4H-SiC, point defect Ir(C), 4H polytype, quasi-cubic (k) C site, charge -1, Ir relaxed off the site, no free-carrier scattering, averaged over directions by r²SCAN + T-matrix and Boltzmann transport (remark: this method missed its lab check on dopants that give free carriers; the defect's scattering is probably a little low) → critical defect concentration for a 10% drop in κL at 300 K 8.7e+17 cm^-3, critical defect concentration for a 50% drop in κL at 300 K 2.3e+19 cm^-3